| Formula | Symmetry | System | measured | Theory | Result |
|---|---|---|---|---|---|
| T′-Nd2CuO4 | I4/mmm, no. 139 | - | a = 3.942, c = 12.12 Å (tetragonal), density 7.3 g/cm³ (tetragonal) | PBE | lattice constant a 3.949 Å; c 12.00 Å; calculated density 7.385 g/cc; average nearest-neighbour interatomic distance 2.176 Å; shortest interatomic distance d_min 1.975 Å |
| Ga3Al2As2Sb3 | R3m, no. 160 | Ge substitutional on Ga (site 3 of 3), 11.1% Ge | - | PBE | lattice constant a 4.283 Å; c 52.11 Å; average nearest-neighbor distance at the 4-coordinate dopant site 2.704 Å; change in average atomic volume 0.922 % |
| CuPt-ordered GaAlAs2 | R3m, no. 160 | S substitutional on As (next to 3 Al and 1 Ga), 1 in 14 | - | PBE | lattice constant a 4.059 Å; c 20.02 Å; average nearest-neighbor distance at the 4-coordinate dopant site 2.501 Å; change in average atomic volume 0.106 % |
| HfO2 | Pca21 | - | - | r2SCAN | lattice constant a 5.223 Å; cell parameter along the b axis 5.009 Å; c 5.037 Å |
| Si4GeC3 | P-43m, no. 215 | Ga substitutional on Si, 12.5% Ga | - | PBE | lattice constant a 4.709 Å; change in average atomic volume 1.513 % |
| YSc2In2N5 | R3m, no. 160 | - | - | PBE | lattice constant a 3.327 Å; c 39.87 Å |
| InN | - | - | a = 3.545, c = 5.703 Å (wurtzite, 298 K) | PBEsol | lattice constant a 3.540 Å; c 5.722 Å |
| Ge5SiN8 | I-4, no. 82 | - | - | PBE | lattice constant a 6.854 Å; c 6.793 Å |